Calculated properties

With GW (G0W0 from LDA), we obtain for rock-salt RbF in Fm-3m a calculated smallest direct gap of 9.118 eV. Experiment gives it a band gap of 10.4 eV.